Calculated properties

AuAl (P213) by r2SCAN => volume 17 Å³ per atom